{"compound": "Cu1 Ga1 S1 Te1", "space_group": "Cc, #9", "system": "gap: own, wavelength: 1000, thickness: 500", "method": "r2SCAN with independent particles and HSEsol's gap, where absorption reaches 1 per μm", "optical absorption edge taken at α = 1 μm⁻¹ [eV]": 1.90}
{"compound": "YMoN2", "space_group": "Pnma", "method": "linear response in r2SCAN", "EPC constant λ": 0.12}
{"compound": "MnCo5Al4", "space_group": "P4/mmm", "method": "r2SCAN", "remark": "the magnetic order is undecided", "largest atom-resolved magnetic moment [Bohr magnetons]": 3.16, "magnetization [T]": 0.49, "absolute value of the spin polarization at E_F [%]": 41, "magnetic energy difference ΔE = E_other − E_FM (lowest-energy other order) [meV per magnetic atom]": 0.0}
{"compound": "rhombohedral lanthanum oxide fluoride", "space_group": "R-3m, #166", "method": "TASK", "calculated min. direct gap minus E_g (TASK mGGA) [eV]": 0.00}
{"compound": "Al1 Sc3", "space_group": "P6₃/mmc, #194", "method": "vdW-DF-cx", "remark": "the magnetic order is undecided", "magnetization M [μB per atom]": 0.09}
{"compound": "Cu2 Se2 Si1 Te2 Zn1 (100) surface", "space_group": "C2, #5", "method": "r2SCAN", "remark": "may be polar", "surface energy [J/m²]": 0.70}
{"compound": "Fe₂O(BO₃) warwickite", "space_group": "P2₁/c, #14", "method": "r2SCAN+U", "calculated Kane energy at the minimum direct band gap [eV]": 0.02, "calculated absorption onset relative to the band gap [eV]": 0.01, "optical birefringence at 589 nm": 0.141, "n at 589 nm": 2.39}
{"compound": "Cs2 F5 Sm1", "space_group": "Pnma, #62", "method": "r2SCAN+rVV10", "calculated density [g/cm3]": 5.23, "formation energy with respect to competing phases [meV atom⁻¹]": -9}
{"compound": "Ca4Ta2O9", "space_group": "P-3c1", "method": "r2SCAN", "magnetization M [μB per atom]": 0.00}
{"compound": "Ba1 O4 Ru1", "space_group": "I4₁/a, #88", "method": "r2SCAN", "calculated bandgap energy [eV]": 1.01}
{"compound": "pyrochlore indium digermanate", "method": "HSE06 with spin-orbit coupling", "m*_DOS,e (n side) [m_e]": 0.25, "calculated excess of the smallest direct bandgap over the fundamental bandgap [eV]": 0.01}
{"compound": "Hg2 Mg1 Te3", "space_group": "Cc, #9", "method": "Boltzmann equation in r2SCAN+rVV10", "anisotropy factor κ_lat(max)/κ_lat(min) at T = 300 K from the BTE with the r2SCAN meta-GGA": 1.25, "300 K lattice thermal conductivity (LTC) in the lowest-κ direction from r2SCAN Boltzmann transport calculations [W/mK]": 0.40, "average relative linewidth ⟨Γ/ω⟩ at 300 K from the r2SCAN phonon Boltzmann equation [%]": 7.60, "average κ_lat (r2SCAN+vdW, 300 K) [W/mK]": 0.44}
{"compound": "Bi1 Te1 Zr3", "space_group": "P4/nmm, #129", "system": "gap: HSE06, wavelength: 193, period: 100, width: 30, height: 150", "method": "r2SCAN+rVV10, with independent particles", "film n at 193 nm": 1.41, "imaginary refractive index k of the film at 193 nm": 2.15}
{"compound": "BiMg2InN4", "space_group": "Pmn21", "method": "HSE06", "calculated bandgap energy [eV]": 1.42}
{"compound": "Nb5 S4", "space_group": "I4/m, #87", "method": "r2SCAN", "unscreened plasma frequency ω_p from the r²SCAN functional [eV]": 3.07, "300 K resistivity of 8-nm-wide square nanowires calculated with the r²SCAN functional [μΩ-cm]": 90.2, "phonon contribution to the resistivity at 77 K (Ziman formula, r2SCAN meta-GGA) [μΩ-cm]": 15.50, "Drude relaxation time at 300 K (r2SCAN) [fs]": 5.1, "phonon-limited (1/ρ)(dρ/dT) at T = 300 K from r2SCAN [% per K]": 0.369, "ρ_max/ρ_min over crystal directions": 1.61}
{"compound": "Heusler Rh2MnSn", "space_group": "Fm-3m", "system": "(110) surface", "method": "r2SCAN", "surface energy [J/m²]": 1.56}